- a-SiO2 with a surface OH coverage of 4.1 per nm², tricarbonyl(2,3-dimethylbutadiene)ruthenium adsorbed on a full inhibitor layer of bis(dimethylamino)dimethylsilane (bound by SiMe2(NMe2)2 + H* → SiC4H12N* + C2H7N; 2.1 per nm²), 1.45 nm² slab cell, gas phase at 10 Pa: transition-state theory on rev-vdW-DF2//r²SCAN+rVV10 (remark: not checked against measurements; one patch of a glass that a learned potential made; the slab has a lower form; with estimated vibrations) log10 of the equilibrium fractional coverage by the intact molecule, ignoring reactions (250 °C) -8.8